Calculated properties

Compound & Space group & System & Theory & Remark & Result \\
\hline
amorphous indium gallium zinc oxide with an atomic ratio of In:Ga:Zn = 1:4:1 & - & O atom (of a hydroxyl; neighbours Ga at 1.87 Å (which has 4 O), Ga at 2.15 Å (5 O), In at 2.34 Å (6 O); H at 0.995 Å; 1.0 Å from the defect) at interstitial H (charge +1; as a hydroxyl; nearest metals Ga at 2.2 Å, Zn at 2.4 Å, Ga at 2.7 Å, In at 2.8 Å and In at 2.9 Å) & HSE06 ΔSCF on r2SCAN geometries & a learned potential made the glass; without the cell's charged background, about 0.2 eV higher per unit of positive charge & core-level O 1s binding-energy shift (relative to its element's mean in the defect-free film) 1.65 eV \\
Hf$_{0.5}$Zr$_{0.5}$O$_{2}$ on SiO$_{2}$/Si(001) & - & O atom (bonded to 2 Si at 1.64 Å with an angle of 149°; 1.6 Å from the defect's centre; at the Si/SiO2 interface at the channel's lower face) at a Si dangling bond (backed by two Si and one O) (charge 0; spin moment 1 μB; 0.5 Å into the Si from the Si/SiO2 interface at the channel's lower face) in a stack & r2SCAN ΔSCF on HSE06 geometries & atoms' shifts narrowly missed their lab check; one small model of the interface; the mean of any spin-split line & core-level O 1s binding-energy shift (relative to the mean line inside the amorphous SiO2 on the channel's upper face without the defect) -1.27 eV \\
beta-gallium oxide & C2/m & C$_{\mathrm{O}}$-Ti$_{\mathrm{Ga}}$ complex, charge +1, on the O site with 3 Ga at 1.84 to 1.94 Å and the Ga site with 6 O at 1.94 to 2.07 Å, atom: O with 2 Ga at 1.86 to 2.01 Å and 1 Ti at 1.90 Å, 1.9 Å from the defect & r2SCAN ΔSCF & such values missed their lab check & core-level O 1s binding-energy shift (relative to the same site in the perfect crystal) 0.54 eV; core-level O 1s binding-energy shift (relative to the mean over O's sites in the perfect crystal) 0.31 eV; initial-state part of the O 1s shift (relative to the same site in the perfect crystal) 0.80 eV; final-state (screening) part of the O 1s shift (relative to the same site in the perfect crystal) -0.26 eV \\
amorphous oxide of Ga and Zn in the atomic ratio 5:1 & - & O atom (neighbours Ga at 1.80 Å (which has 3 O), Ga at 1.93 Å (4 O), Ga at 1.99 Å (5 O); 2.01 Å from the defect) at an O vacancy holding one H (charge +1; as H on metal; the missing O was bonded to 3 Ga and 1 Zn; nearest metals Ga at 1.7 Å, Ga at 2.1 Å, Ga at 2.3 Å, Zn at 2.8 Å and Ga at 3.5 Å) & HSE06 ΔSCF on r2SCAN geometries & not checked against measurements; a learned potential made the glass; without the cell's charged background, about 0.2 eV higher per unit of positive charge & core-level O 1s binding-energy shift (relative to its element's mean in the defect-free film) 0.73 eV \\
HfO2/SiO2 on Si(001) & - & O atom (bonded to 3 Hf at 2.03 to 2.16 Å; 2.5 Å from the defect's centre; 3.4 Å into the amorphous HfO2 from the SiO2/HfO2 interface nearest the channel's upper face) at an O vacancy (charge 0; 2.7 Å into the amorphous HfO2 from the SiO2/HfO2 interface nearest the channel's upper face) in a stack & PBEsol ΔSCF on HSE06 geometries & atoms' shifts narrowly missed their lab check; one small model of the interface; without the defect, a final state kept from drawing electrons into an empty level; a final state kept from drawing electrons into an empty level & core-level O 1s binding-energy shift (relative to the same atom without the defect) 0.03 eV; initial-state part of the O 1s shift (relative to the same atom without the defect) 0.11 eV; final-state (screening) part of the O 1s shift (relative to the same atom without the defect) -0.08 eV \\
amorphous In-Ga-Zn oxide (In:Ga:Zn = 5:1:6) & - & O atom (of a hydroxyl; neighbours Zn at 2.11 Å (which has 5 O), In at 2.15 Å (5 O); H at 0.968 Å; 0.97 Å from the defect) at interstitial H (charge -1; as a hydroxyl; nearest metals In at 2.7 Å, Zn at 2.7 Å, Ga at 2.8 Å, Zn at 2.8 Å and Zn at 3.3 Å) & HSE06 ΔSCF on r2SCAN geometries & a learned potential made the glass; it may ionize in a larger cell; metals trap two of the electrons, and in HSE06 such forms are almost never as stable as charge +1; without the cell's charged background, about 0.2 eV higher per unit of positive charge & core-level O 1s binding-energy shift (relative to its element's mean in the defect-free film) -0.04 eV \\
α-cristobalite SiO$_{2}$(101) surface with 2.4 OSi(CH3)3 and 2.4 OH groups per nm² & - & O atom (in COS; bonded to C, and to Si of the surface; accepting an H bond from O) of reacted COS (turned into C2H3OS (with CH3 from the slab, on Si)), coverage 0.61 per nm² & r2SCAN ΔSCF on r2SCAN+rVV10 geometries & not checked against measurements; one of several forms of this termination; other products may be lower & core-level O 1s binding-energy shift (relative to O bonded to C in gaseous COS) -2.58 eV; initial-state part of the O 1s shift (relative to O bonded to C in gaseous COS) -1.24 eV; final-state (screening) part of the O 1s shift (relative to O bonded to C in gaseous COS) -1.34 eV \\
amorphous indium gallium zinc oxide with an atomic ratio of In:Ga:Zn = 3:1:2 & - & O atom (neighbours Ga at 1.85 Å (which has 4 O), Zn at 2.00 Å (3 O), In at 2.05 Å (5 O), Zn at 2.42 Å (6 O); 2.78 Å from the defect) at an O vacancy (charge 0; the missing O was bonded to 1 In and 2 Zn; nearest metals Zn at 1.7 Å, Zn at 1.8 Å, In at 1.8 Å, In at 3.2 Å and Ga at 3.5 Å) & LAK ΔSCF on r2SCAN geometries & not checked against measurements; a learned potential made the glass & core-level O 1s binding-energy shift (relative to its element's mean in the defect-free film) 0.36 eV \\
amorphous Al$_{2}$O$_{3}$ film on amorphous InGaZnO$_{4}$ & - & O atom (bonded to 3 Al at 1.77 to 1.88 Å; 4.1 Å from the defect's centre; 3.7 Å into the amorphous Al2O3 from the interface) at an O vacancy with added 2 F (charge 0; 2.4 Å into the amorphous Al2O3 from the interface) in a stack & HSE06 ΔSCF & atoms' shifts narrowly missed their lab check; one small model of the interface & core-level O 1s binding-energy shift (relative to the mean line inside the amorphous Al2O3 without the defect) 0.51 eV \\
monoclinic zirconia & - & Mg$_{\mathrm{Zr}}$-Ta$_{\mathrm{Zr}}$ complex, charge -1, atom: O with 1 Ta at 1.99 Å, 1 Zr at 2.06 Å and 1 Mg at 2.12 Å, 2.0 Å from the defect & PBEsol ΔSCF on r2SCAN geometries & such values missed their lab check & core-level O 1s binding-energy shift (relative to the same site in the perfect crystal) -0.27 eV; core-level O 1s binding-energy shift (relative to the mean over O's sites in the perfect crystal) -0.49 eV \\
amorphous HfO2 on amorphous InGa3Zn2O8 & - & O atom (bonded to 1 Zn at 1.99 Å and 2 Hf at 1.99 to 2.14 Å; at the interface) in a stack & HSE06 ΔSCF & atoms' shifts narrowly missed their lab check; one small model of the interface & core-level O 1s binding-energy shift (relative to the mean line inside the atom's own layer) -0.85 eV \\
amorphous In-Ga-Zn oxide (In:Ga:Zn = 10:1:1) & - & O atom (neighbours In at 2.13 Å (which has 5 O), In at 2.14 Å (5 O), In at 2.29 Å (5 O), In at 2.29 Å (5 O); 2.79 Å from the defect) at an O vacancy (charge +2; the missing O was bonded to 3 In and 1 Zn; nearest metals In at 2.0 Å, Zn at 2.2 Å, In at 2.2 Å, In at 2.9 Å and Zn at 3.1 Å) & r2SCAN ΔSCF & not checked against measurements; a learned potential made the glass; includes a lasting rearrangement of the glass; without the cell's charged background, about 0.2 eV higher per unit of positive charge & core-level O 1s binding-energy shift (relative to its element's mean in the defect-free film) 0.65 eV \\
amorphous ZrO$_{2}$ film on amorphous Al$_{2}$O$_{3}$ & - & O atom (bonded to 4 Zr at 2.18 to 2.44 Å; 4.6 Å from the defect's centre; 5.4 Å into the amorphous ZrO2 from the other interface) at an O vacancy (charge +1; spin moment 1 μB; 5.6 Å into the amorphous ZrO2 from the interface) in a stack & HSE06 ΔSCF & atoms' shifts narrowly missed their lab check; one small model of the interface; the mean of any spin-split line; includes a wider rearrangement of the stack & core-level O 1s binding-energy shift (relative to the same atom without the defect) 0.13 eV \\
amorphous Al$_{2}$O$_{3}$ film on amorphous InGa$_{3}$Zn$_{2}$O$_{8}$ & - & O atom (bonded to 3 Al at 1.79 to 1.82 Å; 2.6 Å from the defect's centre; 5.3 Å into the amorphous Al2O3 from the other interface) at an O vacancy with added N (charge 0; spin moment 1 μB; 5.2 Å into the amorphous Al2O3 from the interface) in a stack & PBEsol ΔSCF on HSE06 geometries & atoms' shifts narrowly missed their lab check; one small model of the interface; the mean of any spin-split line; includes a wider rearrangement of the stack & core-level O 1s binding-energy shift (relative to the mean line inside the amorphous Al2O3 without the defect) -0.19 eV \\
m-HfO$_{2}$(010) between Mo(110) electrodes & - & O atom (bonded to 2 Hf at 2.08 to 2.10 Å and 2 Mo at 2.15 to 2.23 Å; 2.9 Å from the defect's centre; 1.8 Å into the monoclinic HfO2(010) from the electrode's outer plane) at N on O's site (1.4 Å outside the electrode's outer plane) in a stack & r2SCAN ΔSCF & atoms' shifts narrowly missed their lab check; one small model of the interface & core-level O 1s binding-energy shift (relative to the same atom without the defect) 0.11 eV \\
SiO$_{2}$/Si(110) interface & - & O atom (bonded to 1 P at 1.61 Å and 1 Si at 1.63 Å with an angle of 153°; bonded to the added P; 1.8 Å into the amorphous SiO2 from the interface) at a Si dangling bond (backed by two O and one Si) with P in place of the Si (charge 0; 1.5 Å into the amorphous SiO2 from the interface) in a stack & r2SCAN ΔSCF on HSE06 geometries & atoms' shifts narrowly missed their lab check; one small model of the interface & core-level O 1s binding-energy shift (relative to the same atom without the defect) 0.14 eV \\
bare Si(111), with adatoms and rest atoms (2×2) & - & O atom (bonded to H and C) of intact adsorbed acetic acid, coverage 0.65 per nm² & PBEsol ΔSCF on r2SCAN+rVV10 geometries & not checked against measurements; the real surface's full reconstruction is left out; at best metastable, as a reacted form is lower; a bond of the surface opens & core-level O 1s binding-energy shift (relative to O bonded to H and C in gaseous AcOH) -2.45 eV \\
sapphire (alumina) & - & C$_{\mathrm{O}}$ defect, charge +4, atom: O with 1 C at 1.32 Å and 2 Al at 1.96 to 1.99 Å, 1.3 Å from the defect & PBEsol ΔSCF on r2SCAN geometries & such values missed their lab check; metastable, as the same atoms form a lower defect & core-level O 1s binding-energy shift (relative to the perfect crystal) 4.35 eV \\
tetragonal tin monoxide & - & Y$_{\mathrm{Sn}}$-Y$_{\mathrm{Sn}}$ complex, charge 0, atom: O with 2 Y at 2.10 to 2.17 Å, 1 Sn at 2.31 Å and 1 O at 2.70 Å, part of the defect & HSE06 ΔSCF on r2SCAN geometries & such values missed their lab check & core-level O 1s binding-energy shift (relative to the perfect crystal) -0.74 eV \\
amorphous oxide of In and Ga in the atomic ratio 1:2 & - & O atom (neighbours Ga at 1.87 Å (which has 4 O), Ga at 1.89 Å (4 O), Ga at 1.93 Å (4 O); 1.67 Å from the defect) at an O vacancy (charge +2; the missing O was bonded to 1 In and 2 Ga; nearest metals Ga at 2.0 Å, Ga at 2.1 Å, In at 2.2 Å, Ga at 3.3 Å and Ga at 3.5 Å) & r2SCAN ΔSCF & not checked against measurements; a learned potential made the glass; without the cell's charged background, about 0.2 eV higher per unit of positive charge & core-level O 1s binding-energy shift (relative to its element's mean in the defect-free film) 1.11 eV \\
pristine (010) facet of Pnma NiSi (smallest lattice constant b) & - & O atom (bonded to C; O-C 1.14 Å) of intact adsorbed Ni(CO)4, coverage 0.89 per nm² & RPBE ΔSCF on r2SCAN+rVV10 geometries & not checked against measurements; the thin slab distorts; the surface is metastable, as it has a lower form; partly dissociated, with a bond stretched by over 18%; at best metastable, as a reacted form is lower; a charge-transfer final state, so the main line may lie higher & core-level O 1s binding-energy shift (relative to O bonded to C in gaseous Ni(CO)4, after adding the adsorbate-free surface's work function) -2.41 eV \\
amorphous oxide of In and Ga in the atomic ratio 1:1 & - & O atom (of a hydroxyl; neighbours Ga at 2.01 Å (which has 5 O), In at 2.13 Å (5 O), In at 2.44 Å (6 O); H at 0.982 Å; 0.98 Å from the defect) at interstitial H (charge -1; as a hydroxyl; nearest metals Ga at 2.3 Å, Ga at 2.5 Å, In at 2.6 Å, Ga at 2.6 Å and In at 2.9 Å) & LAK ΔSCF on r2SCAN geometries & a learned potential made the glass; metals trap two of the electrons, and in HSE06 such forms are almost never as stable as charge +1; includes a lasting rearrangement of the glass; without the cell's charged background, about 0.2 eV higher per unit of positive charge & core-level O 1s binding-energy shift (relative to its element's mean in the defect-free film) 0.97 eV \\
amorphous HfO2 on amorphous Al2O3 & - & O atom (bonded to 4 Hf at 2.05 to 2.37 Å; 2.3 Å from the defect's centre; 2.4 Å into the amorphous HfO2 from the interface) at interstitial H (charge -1; 3.5 Å into the amorphous HfO2 from the interface) in a stack & PBEsol ΔSCF on HSE06 geometries & atoms' shifts narrowly missed their lab check; one small model of the interface; includes a wider rearrangement of the stack & core-level O 1s binding-energy shift (relative to the mean line inside the amorphous HfO2 without the defect) 0.17 eV; initial-state part of the O 1s shift (relative to the mean line inside the amorphous HfO2 without the defect) 0.19 eV; final-state (screening) part of the O 1s shift (relative to the mean line inside the amorphous HfO2 without the defect) -0.02 eV \\
monoclinic HfO2 & P21/c & Cd on Hf's site, charge 0, atom: O with 1 O at 1.49 Å and 3 Hf at 2.21 to 2.27 Å, 4.5 Å from the defect & PBEsol ΔSCF on r2SCAN geometries & such values missed their lab check; less sure, as charge may have moved towards the hole & core-level O 1s binding-energy shift (relative to the same site in the perfect crystal) 2.81 eV; core-level O 1s binding-energy shift (relative to the mean over O's sites in the perfect crystal) 2.58 eV \\